First-principles data

compound & symmetry & functional & result \\
\hline
rhombohedral P$_2$SbSn$_4$ & R$\bar{3}$m & r2SCAN & bulk modulus 52 GPa \\
Ba2PdGa2 & C2/m & PET-MAD-S 1.6 (machine-learned potential) & ΔE$_f$ -0.60 eV/atom \\